When the (001) surface of TaV₅W₆ (Immm) (19.6-Å-thick slab) is calculated with HSE06 (remark: doubtful: it includes the strain energy of another functional's geometry), the surface energy is 3.36 J/m².

We ran HSE06 on a neutral palladium-on-gold antisite (PdAu) (next to 1 Al, 7 Au and 4 Pd) in PdAu₃Al (C2/m) (30-atom simulation cell, with respect to the elemental phases) (remark: doubtful: it includes the strain energy of another functional's geometry) and found that its formation energy is -0.43 eV.

In experiments on MoO2 (P21/c), the work function is 5.9 eV (photoemission spectroscopy). We ran SCAN+rVV10 on the (110) surface of rutile molybdenum(IV) oxide (3.5-Å-thick slab) and found that its work function is 5.72 eV.

When the (001) surface of Zr3Au2Zn4 (C2/m) (21.0 Å film) is calculated with optB88-vdW, the work function is 3.91 eV.

We ran PBEsol on MgCd2Sc3Ta3 (Fmm2) (remark: doubtful: the average over energy may be far from the value at the Fermi level itself, and can even change the other way) and found that its density of states within about 0.4 eV of the Fermi level is 0.680 states/eV per atom.

We ran HISS on a lutetium substitutional on scandium (LuSc) (next to 4 Cu, 7 Ga and 4 Sc) in Sc₃Cu₂Ga₃ (Cmcm) (1 out of 18) and found that its density of states within about 0.4 eV of the Fermi level is 0.372 states/eV per atom.

We ran PBEsol on the (110) surface of V2Ir3Al (P4/mmm) (5.9 Å film) and found that its surface energy is 3.02 J/m².

We ran r2SCAN on a neutral Mg-on-Cu antisite (site 1 of 3) in Mg4RhCu3 (P4/mmm) (32-atom cell, from the pure elements) and found that its formation energy is 0.34 eV.

When a hafnium substitutional on vanadium (Hf_{V}) (next to 4 Ti and 4 V) in TiV₂Ir (F-43m) (1 out of 16) is calculated with HSE06, the substitution energy is 1.15 eV.

When the (110) surface of pyrite-type plumbic oxide (Pa-3) (5.7-Å-thick slab) is calculated with WC (remark: doubtful: it includes the strain energy of another functional's geometry), the surface energy is 1.01 J/m².

When ScGeO (P4/nmm) is calculated with PBEsol, the calculated band gap is 0.00 eV.

We ran PBEsol on NbSiC₂ (Pmn2₁) and found that its volume is 12.0 Å³ per atom.

When a neutral aluminum vacancy defect (VAl) (next to 1 As and 3 P) in In₂AlP₂As (Cm) (36-atom simulation cell, with respect to the elemental phases) is calculated with LDA (remark: doubtful: it includes the strain energy of another functional's geometry), the formation energy is 3.80 eV.

We ran r2SCAN on a neutral nitrogen vacancy defect (VN) (site 2 of 2) in Zr₄N₃ (C2/m) (42-atom simulation cell, Zr-rich chemical potentials) and found that its formation energy is 0.03 eV.

When the (11-20) surface of CsLuTe2 (R-3m) (6.6 Å film) is calculated with HSE06, the electron affinity is 2.36 eV.

We ran PBEsol on the (001) surface of Ni₂Cu (I4₁/amd) (10.5-Å-thick slab) and found that its magnetic moment is 0.35 μB per atom.